At the G0W0 with spin-orbit coupling level, orthorhombic TlIn2GaSe4 (No. 23) shows a calculated VBM–CBM gap of 1.01 eV.

According to r2SCAN+rVV10, a film of nickel monoboride (111) on aluminum phosphide (110) has a d_min (film–substrate) of 2.01 Å and an interfacial dipole of 0.734 eV.

At the r2SCAN+rVV10 level, a film of magnesium telluride (10-10) on tellurium dioxide (100) shows a separation work of 1.05 J/m2, a d_min (film–substrate) of 2.01 Å and an interfacial dipole of 1.32 eV.

At the r2SCAN+rVV10 level, a film of sodium sulfide (111) on lead iodide (0001) [4H polytype] shows a separation work of 0.232 J/m2, a d_min (film–substrate) of 3.60 Å and an interfacial dipole of -0.311 eV.